rVV10 predicts that VSnTaS6 in P3m1 has a lowest zone-centre optic mode frequency (negative when imaginary) of -117.5 cm^-1. DFT-r2SCAN gives Hf2SnN in P6_3/mmc (with the lattice vectors of Hf2GeN) a lowest zone-centre optic mode frequency (negative when imaginary) of 72.10 cm^-1.